Calculated properties

rev-vdW-DF2 predicts that H atom adsorbed on Ir(111) at a CH<sub>3</sub> precoverage of 7.8 nm⁻² (slab cell with a surface area of 1.03 nm²) has a nearest-neighbour H_ads–Ir_surf distance of 1.59 angstrom.